Computed values

Within PBE0-1/3, I substituting for Cl (site 1 of 3) in CsCaMnCl6 (C2) (1 in 18) is found to have a calculated gap between filled and empty levels of 3.062 eV, a net spin moment of the cell of 12 μB and a largest spin moment on one atom of 4.061 μB.
Within GGA-PBEsol, NiAu3As8 (No. 148) is found to have an elastic constant C33 of 155.8 GPa, an elastic constant C44 of 56.13 GPa and a Poisson's ratio (Hill average) of 0.321.
Within HSE, Ge_As (site 2 of 4) in Ga6AlAs7 (No. 44) (1 of 14 replaced) is found to have a calculated widest gap near the Fermi level of 0.907 eV and a calculated gap between filled and empty levels of 0.000 eV.
The (101) face of Zr3NbCu2 (No. 123) (film 9.3 angstroms in thickness) was studied in r²SCAN, where its surface energy equals 1.98 J/m².
Within HSE, As_P in Be2PN3 (No. 36) (1 of 6 replaced) is found to have a calculated widest gap near the Fermi level of 6.087 eV and a calculated gap between filled and empty levels of 6.087 eV.
Within DFT-LDA, the (11-20) surface of CoPt3Cu3 (R3m) (6.6 Å film) (remark: doubtful: it includes the strain energy of another functional's geometry) is found to have a surface energy of 2.54 J/m².
The (100) face of Nb2Ti3C5 (No. 12) (film 17.8 angstroms in thickness) was studied in HISS, where its calculated band gap equals 0.00 eV.
Neutral Mg_Ag in MgAgF4 (No. 14) (24-atom host supercell) was studied in DFT-LDA, where its density of states within about 0.4 eV of the Fermi level equals 0.352 states/eV per atom.
Within vdW-DF-cx, Re substituting for Si in zinc-blende SiGe (F-43m) (1 in 27) (remark: doubtful: it includes the strain energy of another functional's geometry) is found to have a substitution energy of 3.52 eV.
The (100) face of InGa2P3 (No. 5) (film 11.8 angstroms in thickness) was studied in HSE, where its calculated band gap equals 1.90 eV.
The (11-20) face of TiSi2C3 (No. 156) (film 4.7 angstroms in thickness) was studied in DFT-LDA (remark: doubtful: it includes the strain energy of another functional's geometry), where its surface energy equals 2.76 J/m².
Within r²SCAN, neutral Vac_Te (site 6 of 6) in Hg5ZnTe6 (No. 156) (48-atom cell, chemical potentials of the pure elements) is found to have a formation energy of 1.41 eV.